| crystal | space group | theory | result |
|---|---|---|---|
| SrIr2Al5 | Immm | DFT-r2SCAN | mean Bader charge (Sr) 1.38 e; mean Bader charge (Ir) -4.56 e; mean Bader charge (Al) 1.55 e |
| C$_6$H$_{12}$CuN$_4$OS$_2$ | Cc | r2SCAN+rVV10 | mean Bader charge (Cu) 1.16 e; mean Bader charge (C) 0.42 e; mean Bader charge (O) -1.17 e; mean Bader charge (N) -1.26 e; mean Bader charge (H) 0.19 e; mean Bader charge (S) 0.15 e |
| LuTiO$_3$Cl | C2/m | DFT-r2SCAN | mean Bader charge (Lu) 2.21 e; mean Bader charge (Ti) 2.34 e; mean Bader charge (O) -1.26 e; mean Bader charge (Cl) -0.77 e |
| Tl3Sm2HoTe6 | C2/m | r2SCAN+rVV10 | mean Bader charge (Tl) 0.50 e; mean Bader charge (Sm) 1.74 e; mean Bader charge (Ho) 1.77 e; mean Bader charge (Te) -1.13 e |
| Cs$_3$K$_2$PuF$_9$ | P-3m1 | r2SCAN+U | mean Bader charge (Cs) 0.91 e; mean Bader charge (K) 0.88 e; mean Bader charge (Pu) 2.72 e; mean Bader charge (F) -0.80 e |
| SrAu$_2$Al | Pnma | DFT-r2SCAN | mean Bader charge (Sr) 1.45 e; mean Bader charge (Au) -1.61 e; mean Bader charge (Al) 1.76 e |
| Ag$_2$SnTe$_3$ | Cc | r2SCAN+rVV10 | mean Bader charge (Ag) 0.13 e; mean Bader charge (Sn) 0.79 e; mean Bader charge (Te) -0.35 e |
| bismuth orthotantalate (BiTaO$_4$) | I4$_1$/a | DFT-r2SCAN | mean Bader charge (Bi) 2.12 e; mean Bader charge (Ta) 2.89 e; mean Bader charge (O) -1.25 e |
| Ba2PdAg | Fm-3m | DFT-r2SCAN | mean Bader charge (Ba) 1.15 e; mean Bader charge (Pd) -1.35 e; mean Bader charge (Ag) -0.95 e |
| CaLa2Au8 | C2/m | DFT-r2SCAN | mean Bader charge (Ca) 1.52 e; mean Bader charge (La) 1.70 e; mean Bader charge (Au) -0.62 e |
| BaLaBS4 | P21/m | DFT-r2SCAN | mean Bader charge (Ba) 1.53 e; mean Bader charge (La) 1.93 e; mean Bader charge (B) 1.58 e; mean Bader charge (S) -1.26 e |
| cuprous phosphate (Cu$_3$PO$_4$) | I-42m | DFT-r2SCAN | mean Bader charge (Cu) 0.73 e; mean Bader charge (P) 3.84 e; mean Bader charge (O) -1.51 e |